Calculated properties

TiV2Cu (P4/nmm), (110) surface
functional: r²SCAN
work function: 4.54 eV